Computed values

DFT-LDA gives the (100) ordered Zr0.5Ti0.5O2 surface [C2/m, #12] (18.2 Å film) (remark: doubtful: it includes the strain energy of another functional's geometry) a surface energy γ of 1.10 J/m². DFT (PBEsol) predicts that the (010) Mn2Fe3 surface [Fmmm, #69] (7.8 Å film) has a surface energy γ of 3.08 J/m². r2SCAN meta-GGA predicts that the (100) HfNiSi2 surface [Pmn21, #31] (5.7 Å film) (remark: doubtful: it includes the strain energy of another functional's geometry) has a surface energy γ of 1.50 J/m². r2SCAN meta-GGA gives the (11-20) CoNiSi4 surface [R-3m, #166] (9.4 Å film) (remark: doubtful: it includes the strain energy of another functional's geometry) a surface energy γ of 1.79 J/m². DFT (PBE) gives the (111) L12 AlFe3 surface [Pm-3m, #221] (4.2 Å film) (remark: doubtful: it includes the strain energy of another functional's geometry) a surface energy γ of 2.02 J/m². rSCAN gives the (010) ordered Al0.5Ga0.5As surface [Cm, #8] (7.9 Å film) (remark: doubtful: it includes the strain energy of another functional's geometry) a surface energy γ of 0.69 J/m². RPBE+D3 gives the (110) surface of CuAl [P4/mmm] (8.2 Å film) (remark: doubtful: it includes the strain energy of another functional's geometry) a surface energy γ of 1.60 J/m². DFT (PBE) predicts that the (10-10) Al2NP surface [R-3m, #166] (4.6 Å film) has a surface energy γ of 0.50 J/m². DFT (PBE) gives the (0001) surface of Rh2O3 [R-3c] (4.7 Å film) a surface energy γ of 1.15 J/m². DFT (PBE) gives the (110) surface of MgCdSe2 [I-42d] (4.2 Å film) (remark: doubtful: it includes the strain energy of another functional's geometry) a surface energy γ of 0.35 J/m². r2SCAN+rVV10 predicts that the (100) CoNiB2 surface [Pmn21, #31] (8.9 Å film) (remark: doubtful: it includes the strain energy of another functional's geometry) has a surface energy γ of 3.30 J/m². DFT (PBE) predicts that the (11-20) surface of Hg2SeTe [R3m] (4.6 Å film) has a surface energy γ of 0.07 J/m².